According to PBEsol, Al4GaN4As in No. 119 has a RI at 193 nm of 2.171 and a 193 nm extinction coefficient of 2.129.

At the PBEsol level, CoCuAl in No. 74 shows an atomic volume of 12.2 Å3/atom.